{"formula": "orthorhombic TNSe", "case": "r2SCAN-optimized geometry with lattice parameters a < b < c", "xc": "PBEsol + Boltzmann transport with a constant mean free path", "remark": "the same calculation in r2SCAN missed its lab check; without dispersion, so weakly bound layers or chains may lie too far apart; the mean Hall coefficient's sign depends on the scattering that is assumed; so anisotropic that a polycrystal's value can lie far from the mean", "ordinary R_H (B ∥ a, B → 0, 295 K) [×10⁻¹⁰ m³/C]": -147, "ordinary R_H (B ∥ b, B → 0, 295 K) [×10⁻¹⁰ m³/C]": 60.6, "ordinary part of the weak-field Hall coefficient at 295 K for H//c (R_H < 0 if electron-like) [×10⁻¹⁰ m³/C]": -34.3, "direction-averaged ordinary low-field Hall coefficient R_H at 295 K (negative for electrons) [×10⁻¹⁰ m³/C]": -40.2}
{"formula": "lanthanum aluminum silicide LaAlSi2", "sg": "P-3m1", "case": "relaxed using the r2SCAN functional", "xc": "PBEsol + Boltzmann transport with a constant relaxation time", "remark": "the same calculation in r2SCAN missed its lab check on Hall coefficients for a constant mean free path; so anisotropic that a polycrystal's value can lie far from the mean", "ordinary R_H (B ∥ a, B → 0, 295 K) [×10⁻¹⁰ m³/C]": -2.43, "ordinary part of the weak-field Hall coefficient at 295 K for H//c (R_H < 0 if electron-like) [×10⁻¹⁰ m³/C]": -6.19, "direction-averaged ordinary low-field Hall coefficient R_H at 295 K (negative for electrons) [×10⁻¹⁰ m³/C]": -3.68}
{"formula": "Nb3Au2 intermetallic", "sg": "I4/mmm", "case": "relaxed using the r2SCAN functional", "xc": "r2SCAN + SOC + Boltzmann transport with a constant mean free path", "remark": "the same calculation in r2SCAN missed its lab check", "ordinary R_H (B ∥ a, B → 0, 295 K) [×10⁻¹⁰ m³/C]": 1.05, "ordinary part of the weak-field Hall coefficient at 295 K for H//c (R_H < 0 if electron-like) [×10⁻¹⁰ m³/C]": 1.77, "direction-averaged ordinary low-field Hall coefficient R_H at 295 K (negative for electrons) [×10⁻¹⁰ m³/C]": 1.29}
{"formula": "LaGeI", "sg": "P-3m1", "case": "relaxed using the r2SCAN functional", "xc": "LAK + Boltzmann transport with a constant mean free path", "remark": "the same calculation in r2SCAN missed its lab check; without dispersion, so weakly bound layers or chains may lie too far apart; so anisotropic that a polycrystal's value can lie far from the mean; numerically unsure, as it hardly conducts in one direction", "ordinary R_H (B ∥ a, B → 0, 295 K) [×10⁻¹⁰ m³/C]": -28.2, "ordinary part of the weak-field Hall coefficient at 295 K for H//c (R_H < 0 if electron-like) [×10⁻¹⁰ m³/C]": -15.7, "direction-averaged ordinary low-field Hall coefficient R_H at 295 K (negative for electrons) [×10⁻¹⁰ m³/C]": -24.1}